{"formula": "thermal ALD of Ir on Ir(211) from Ir(CH2CHCHCH2)Cp, then NH3", "case": "doses: 10 Pa for 2 s then 100 Pa for 10 s, with 5 s purges", "xc": "a mean-field microkinetic model on RPBE//rev-vdW-DF2 (worse than guessing on published processes)", "remark": "this model missed its lab check; every site acts as a step edge in the model; the precursor already loosens a ligand as it lands; the model has no sink for the precursor's carbon, so any that stays limits growth; self-limited growth, with solid C favoured", "net number of Ir atoms deposited per unit area per cycle at 300 °C [atoms/nm²]": 0.42}